Computed values

With r²SCAN, we obtain for the (11-20) intermetallic CoPdNi$_3$ surface [#160] (film thickness 7.6 Å) a total magnetic moment per atom of 0.90 μB per atom. Calculations on CdGeTeO$_6$ [#149] with r2SCAN0 yield a calculated maximum gap around the Fermi energy of 5.069 eV and a calculated ε(lowest unoccupied) − ε(highest occupied) of 5.069 eV.